DFT results

## trigonal Al2Ga2NAs3 (space group P3m1)
GGA-PBEsol results
formation energy: -0.33 eV per atom

## orthorhombic BiLa4Mg4Sb3O2 (space group Amm2)
DFT-LDA results
density of states within about 0.4 eV of the Fermi level: 0.442 states/eV per atom

## Ba2TiTaO6 (space group Fm-3m)
v2-sregTM results
density of states within about 0.2 eV of the Fermi level: 0.226 states/eV per atom

## cubic double perovskite TaCrSr2O6, spins alternating (001) planes
r2SCAN meta-GGA results
magnetic moment: 0.00 μB per atom

## InGaAl4Se6 (space group Cm), +1.12% shear strain between [010] and [001]
BLYP+D3 results
hole mass (harmonic mean over directions): 1.300 m_e

## tetragonal PdFe3Mn (space group I4mm)
TASK results
magnetic moment: 2.53 μB per atom

## tetragonal CuAuPd6 (space group P4/mmm), +2.4% uniaxial strain along [001]
r2SCAN meta-GGA results
volume: 14.9 Å³ per atom

## trigonal Al3NAs2 (space group P3m1)
GGA-PBEsol results
calculated band gap: 0.00 eV